Computed values

| Formula | Symmetry | Functional | Remark | Computed k-mesh bandgap (can be wider than the actual bandgap, values under 0.1 eV given as 0) [eV] |
|---|---|---|---|---|
| LiCu3Cr2F12 | Cmmm | r2SCAN meta-GGA | - | 0.00 |
| CoLi$_2$C$_2$O$_6$ | #43 | PBE+U | - | 3.13 |
| Ba3PtVO6 | R-3c | PBE+U | - | 1.26 |
| MnSbO$_2$F$_2$ | #15 | r2SCAN meta-GGA | - | 0.84 |
| Cr$_7$NaO$_{12}$ | #204 | r2SCAN meta-GGA | - | 0.00 |
| Y4Mn3ZnO12 | P-1 | PBE+U | - | 0.67 |
| VSnLiF$_6$ | #149 | PBE+U | - | 2.16 |
| NiNa$_2$Se$_2$O$_6$ | #166 | r2SCAN meta-GGA | - | 2.97 |
| Cd$_3$Cu$_6$FeLa$_2$ | #10 | DFT (PBE) | - | 0.00 |
| Co3AlB6O15 | R3 | r2SCAN meta-GGA | - | 2.16 |
| VMn$_3$TlO$_6$ | #8 | PBE+U | - | 0.00 |
| Cu4FeAs2O10 | P-1 | r2SCAN meta-GGA | - | 0.00 |
| CrSr$_2$SO$_6$ | #87 | r2SCAN meta-GGA | - | 0.41 |
| MnCr$_2$Ag$_6$F$_{18}$ | #164 | r2SCAN meta-GGA | - | 0.00 |
| Ti5Co4Sb4 | R3m | DFT (PBE) | - | 0.00 |
| Mn$_2$Ag$_4$O$_5$ | #70 | PBE+U | - | 0.00 |
| Cr$_5$AgO$_8$ | #53 | r2SCAN meta-GGA | - | 0.27 |
| CrRuBa$_4$O$_8$ | #123 | PBE+U | - | 0.00 |
| MnAg$_3$O$_3$ | #136 | PBE+U | - | 0.00 |
| MnLi$_4$Te$_3$O$_{12}$ | #3 | r2SCAN meta-GGA | - | 1.00 |
| Ga$_2$Fe$_3$InO$_9$ | #63 | r2SCAN meta-GGA | - | 0.89 |
| NiNaSi$_3$O$_8$ | #2 | r2SCAN meta-GGA | - | 1.63 |
| CrLaBaO$_4$ | #63 | r2SCAN meta-GGA | - | 2.19 |
| Ni$_2$Rh$_3$LiO$_8$ | #8 | PBE+U | - | 0.00 |
| Sr6Cr2Rh3O15 | R32 | r2SCAN meta-GGA | - | 0.18 |
| BaNb5VO16 | Amm2 | PBE+U | - | 0.87 |
| tetragonal Mg6MnNiO8 | P4/mmm | r2SCAN meta-GGA | - | 0.00 |
| MgNi4O5 | P4/mmm | r2SCAN meta-GGA | - | 0.91 |
| AgAu$_2$Co | #139 | DFT (PBE) | - | 0.00 |
| Tb2FeGe4 | Cmcm | DFT (PBE) | 4f levels left out | 0.00 |
| Ga$_2$Fe$_2$BaO$_7$ | #15 | PBE+U | - | 3.09 |
| Ga$_9$Co$_3$Mg$_2$ | #63 | DFT (PBE) | - | 0.00 |